[r²SCAN+rVV10] HF-covered tetragonal SrTiO3(001), TiO2-terminated, at 0.8 HF per nm², starting from the bare surface, 1.21 nm² cell (remark: from a provisional projection): mean ICOHP of the intact back bonds to Sr, Ti before the modification (surface O bonded to 1 H of the added atoms) = -2.64 eV, mean ICOHP of the intact back bonds to Sr, Ti after the modification (surface O bonded to 1 H of the added atoms) = -1.52 eV